Calculated properties

HSE06 run on near-interfacial O_i defect in an a-Al2O3/a-SiO2 stack, 4.7 Å deep in the a-Al2O3 layer measured from interface 1, with bonds to 2 Al and 1 O when charged +1, and to 3 Al when charged -2 (remark: one site in one model; includes a wider rearrangement of the stack; the defect moves or rebonds away from this site; not converged with the cell's size; its depth differs with its charge; this method missed its lab check) finished: (0/-2) charge transition level above the a-Al2O3 VBM = 1.89 eV, depth of the (0/-2) defect level below the conduction band edge of amorphous Al2O3 = 3.55 eV, (0/-2) charge transition level above the a-SiO2 VBM = 2.40 eV, depth of the (0/-2) defect level below the conduction band edge of amorphous SiO2 = 5.07 eV